DFT results

cubic perovskite CoRbF₃
functional: rVV10
remark: in its own antiferromagnetic order
magnetic moment per atom: 0.00 μB/atom